Calculated properties

Crystal; Symmetry; Functional; Remark; Bulk modulus K [GPa]; observed
Y4Lu4C3N; C2/m, no. 12; PET-MAD-S 1.6 (machine-learned potential); -; 58; -
In4FeRu3Ga4; Imm2, no. 44; PET-OMat-S (machine-learned potential); -; 83; -
Sc2Co4MgZn; Amm2; MACE-MPA-0 (machine-learned potential); -; 120; -
Si5Ge3N16; P-1, no. 2; PET-OMat-S (machine-learned potential); -; 285; -
Mg2Cd2SeTe3; Pm, no. 6; DFT-PBEsol; -; 41; -
Hf4TiN5; I4/m, no. 87; SevenNet-l3i5 (machine-learned potential); -; 258; -
Rb2WF4Cl2; C2/m, no. 12; DFT-PBEsol; -; 16; -
CdZn4SeS3Te; C2, no. 5; Stillinger-Weber (force field); -; 80; -
LaAg8Zn4; I4/mmm, no. 139; MACE-MPA-0 (machine-learned potential); -; 76; -
KMg2Cd2As3; R-3m, no. 166; DFT-PBEsol; -; 38; -
Pt2PdNi6; P4_2/mnm, no. 136; DFT-r2SCAN; -; 209; -
Nb2FePtSn2; I-42d, no. 122; MACE-MPA-0 (machine-learned potential); -; 174; -
LaY4Au5; P4/mmm; DFT-PBEsol; -; 92; -
Mg2YSc3Pd6; I4mm, no. 107; DFT-PBEsol; -; 110; -
Cd4ZnTe5; I-4, no. 82; Stillinger-Weber (force field); -; 45; -
YAlNb2O8; C2, no. 5; DFT-r2SCAN; -; 200; -
Ba2IrPtGe; P4/nmm; DFT-PBEsol; -; 54; -
InSbTe2; R-3m, no. 166; SevenNet-l3i5 (machine-learned potential); -; 28; -
V2NiSi2; C2/m, no. 12; PET-OMat-S (machine-learned potential); -; 180; -
rocksalt CaO; Fm-3m, no. 225; DFT-r2SCAN; -; 117; bulk modulus = 111 GPa (300 K)
IrPd; Fddd, no. 70; PET-OMat-S (machine-learned potential); -; 255; -
NbRh8; I4/mmm, no. 139; DFT-PBEsol; -; 284; -
CsAuO; I4/mmm, no. 139; DFT-r2SCAN; -; 27; -
VNi4Ga; P-1; DFT-PBEsol; doubtful: it relaxed to a cell whose proportions differ from the given one's by over 8%; 214; -
CoAg2Cu3; P-3m1, no. 164; PET-OMat-S (machine-learned potential); -; 125; -
Cr3B2; P4/mbm, no. 127; DFT-PBEsol; -; 321; -
CaTl2PbBr6; R3, no. 146; DFT-r2SCAN; -; 21; -
Mg2Rh3Si; Cmmm, no. 65; PET-OMAD-S (machine-learned potential); -; 152; -
K2TlCl3; Immm; PET-OMAD-S (machine-learned potential); -; 19; -
MgCu2I4; I-42m; DFT-r2SCAN; -; 21; -
MgBeGe2P4; I-4; PET-OMat-S (machine-learned potential); -; 71; -
Ta3Te4; P6_3/m, no. 176; MACE-MPA-0 (machine-learned potential); -; 58; -